Compound  System  Method  Remark  Isotropic ⁹¹Zr HFCC [MHz]
monoclinic zirconium dioxide  Y-on-Zr substitution next to a F-on-O substitution (Y<sub>Zr</sub>–F<sub>O</sub>), charge -1, spin 1/2, on the O site with 3 Zr at a mean 2.09 Å, about C1 symmetry, nucleus: Zr with 7 O at 2.05 to 2.29 Å, 5.71 Å from the atom with the most spin  r2SCAN on HSE06 geometries  hardly checked against measurements for such a metal; much of the isotropic part may be the PAW potential's error; the isotropic part is numerically unsure by about 3 MHz; the orbital term is left out, and may be large; the isotropic part lacks core polarization; in a test radical the isotropic part was over 25% off the all-electron value  -5.38